Computed values

Within r2SCAN on HSE06 geometries, Ge on In's site next to Mg on In's site in bixbyite In2O3 (Ia-3) (charge +1, spin 1/2, on the In site with 6 O at a mean 2.18 Å and the In site with 6 O at a mean 2.19 Å, about C1 symmetry, nucleus: In with 6 O at 2.11 to 2.29 Å, 2.29 Å from the atom with the most spin) (remark: a lower, rearranged state exists) is found to have a CQ(¹¹⁵In) of 163 MHz and a spin density integrated over the atom's Voronoi cell of -0.005 electrons.